amorphous InGaZnO4, O atom (bonded to 1 In and 2 Ga; 3.61 Å from the defect) at interstitial H (charge -1; as a hydroxyl; nearest metals In at 2.5 Å, Ga at 2.6 Å, Ga at 2.7 Å, In at 2.8 Å and Ga at 2.9 Å) / LAK on r²SCAN geometries (remark: such values missed their lab check; a learned potential made the glass; metals trap two of the electrons, and in HSE06 such forms are almost never as stable as charge +1) / oxygen-17 quadrupolar coupling C_Q: 5.12 MHz